First-principles data

formula & space group & method & reflectance (450 nm) [%] & reflectance (550 nm) [%] & reflectance (633 nm) [%] & reflectance (650 nm) [%] \\
\hline
BaAu$_2$In & Pnma, no. 62 & DFT-r2SCAN & 45 & 51 & 56 & 56 \\
antiperovskite Co$_3$GaN & - & DFT-r2SCAN & 40 & 45 & 51 & 51 \\
La$_2$Cu$_4$AuSi$_3$ & P$\bar{4}$m2, no. 115 & DFT-r2SCAN & 49 & 47 & 52 & 54 \\
Sm9Ga4 & I4/m & DFT-r2SCAN & 53 & 54 & 56 & 56 \\